First-principles data

## Sr2MgRhO6 (space group I4/m, no. 87)
r²SCAN + SOC results
magnetic anisotropy constant: 0.47 MJ/m³
magnetic anisotropy energy: 0.36 meV per magnetic atom

## Ti4Zn5Ga (space group C2/m)
r2SCAN results
shear modulus: 56.9 GPa
Young's modulus: 146 GPa
Poisson ratio: 0.28
density: 6.43 g/cm³
hydrostatic bulk modulus: 112 GPa
universal anisotropy index: 1.6